{"formula": "SrN6", "sg": "Fddd", "case": "at 7.5 GPa", "xc": "HSE", "maximum first-shell Sr–neighbour separation r_max [angstrom]": 2.634, "volumetric change [%]": -13.94}
{"formula": "HfTi4ZrN6", "sg": "P4/mmm", "xc": "mBEEF", "density of electronic states g(E) within roughly 0.4 eV on either side of the Fermi level [states/eV per atom]": 0.380}
{"formula": "Ra2ZnSeO6", "sg": "Fm-3m", "xc": "PET-MAD-S 1.6 (machine-learned potential)", "atomic volume [Å^3/atom]": 13.1}
{"formula": "Na2HOCl", "sg": "P4mm", "xc": "rVV10", "bulk modulus B [GPa]": 29}
{"formula": "Cu3Pt", "sg": "Pm-3m", "xc": "BEEF-vdW", "atomic volume [Å^3/atom]": 13.3}
{"formula": "ordered ZnAl0.5Ga1.5O4", "sg": "R-3m", "xc": "r2SCAN+D3(BJ)-ATM", "εs": 9.9}
{"formula": "Ti2PdAu", "sg": "Fm-3m", "case": "on the lattice of Sc2PdAu", "xc": "PBEsol+SOC", "density of electronic states g(E) within roughly 0.2 eV on either side of the Fermi level [states/eV per atom]": 1.680, "largest local spin magnetic moment μ_spin [μB]": 0.641, "max. abs. orbital moment on a single atom [μB]": 0.012}
{"formula": "RbMg4Sb3", "sg": "P4/mmm", "xc": "HSE", "computed E_gap [eV]": 1.36}
{"formula": "Hf2ZnNi3Al2", "sg": "P-4m2", "xc": "GGA-PBEsol", "C33 [GPa]": 201.4, "C44 [GPa]": 70.18, "Poisson's ratio (Hill)": 0.359, "longitudinal sound velocity vl (polycrystalline) [km s⁻¹]": 4.837, "polycrystalline transverse sound velocity [km s⁻¹]": 2.268, "ΘD (elastic) [K]": 314.6}
{"formula": "KAgZnS2", "sg": "P2/c", "xc": "GGA-PBEsol", "remark": "doubtful: it relaxed to a cell whose proportions differ from the given one's by over 8%", "computed E_gap [eV]": 1.68}
{"formula": "S", "sg": "P3221", "case": "+1.5% uniaxial strain along [0001], other dimensions held", "xc": "HSE06+D3", "computed min. direct gap [eV]": 3.480, "strain energy Es [meV per atom]": 2.318, "stress along the uniaxial loading direction (positive for tension) [GPa]": 1.942}
{"formula": "In2Ga5P7", "sg": "I-4m2", "xc": "GGA-PBEsol", "bulk modulus B [GPa]": 79}